{"formula": "tetragonal LaRuIrSi₂", "sg": "P4/nmm", "xc": "r²SCAN", "K0 [GPa]": 164}
{"formula": "rhombohedral In₆AlAs₇", "sg": "R3", "case": "(112̄3) surface", "xc": "r²SCAN+rVV10", "remark": "may be polar", "specific surface energy [J/m2]": 0.86}
{"formula": "monoclinic BaAgScSeS₂", "sg": "P2₁/m", "xc": "a fit to the RPA's screening (on r²SCAN's bands)", "inverse range of the dielectric screening [Å⁻¹]": 1.28}
{"formula": "monoclinic TiWO₅", "sg": "C2/m", "xc": "r²SCAN", "D_calc [g/cm3]": 5.69, "energy above the lowest-energy combination of other phases [meV/atom]": 64, "energy of cohesion [eV/atom]": 6.52}
{"formula": "tetragonal Rb₂Mg₇Te₈", "sg": "P4̄m2", "xc": "a learned potential, on slabs that it relaxed and DFT didn't", "Wulff-averaged surface energy from slabs optimized by a machine learning interatomic potential without DFT relaxation [J/m2]": 0.30, "fractional contribution of the dominant facet family to the Wulff surface area, using MLFF-relaxed rather than DFT-relaxed slabs [%]": 55, "flatness of the equilibrium crystal shape from slabs relaxed with a machine-learning potential rather than DFT": 2.55, "elongation of the Wulff construction from slabs optimized with a machine learning interatomic potential but not with DFT": 1, "Wulff shape sphericity (MLIP-relaxed slabs, no DFT relaxation)": 0.76}
{"formula": "ScVRu2", "sg": "P4/mmm", "xc": "r²SCAN", "shear modulus G [GPa]": 99, "elastic modulus [GPa]": 255}
{"formula": "trigonal Mg₅Zn₄O₉", "sg": "P3̄m1", "xc": "r²SCAN", "magnetic moment [μB per atom]": 0.00}
{"formula": "rhombohedral BaLa₃Sb₃", "sg": "R3c", "xc": "r²SCAN", "K0 [GPa]": 43}
{"formula": "AgAl3As2S2", "sg": "Pmc21", "xc": "HSE06", "theoretical band gap Eg [eV]": 2.44}
{"formula": "B4As3P", "sg": "Pmn21", "case": "(010) surface", "xc": "r²SCAN+rVV10", "specific surface energy [J/m2]": 1.49}
{"formula": "tetragonal Lu₃Y₄Pd₄", "sg": "I4/mmm", "xc": "r²SCAN", "max. atomic moment [Bohr magnetons]": 0.11, "saturation magnetic polarisation Js [T]": 0.00, "absolute value of the spin polarization at EF [%]": 0.00, "energy change from FM to the most stable non-FM ordering [meV per magnetic atom]": -54}
{"formula": "Ni4B2P", "sg": "Pnma", "xc": "LDA", "shear modulus G [GPa]": 64, "elastic modulus [GPa]": 176}